trigonal Np2YO6 in P-3m1, No. 164 by r2SCAN → minimum Np–O interatomic distance 2.13 Å, minimum Y–O interatomic distance 2.37 Å
orthorhombic ZnPt2Ba3 in Pnma, No. 62 by r2SCAN → maximum ρλ over the transport axes 82.5 ×10⁻¹⁶ Ω m²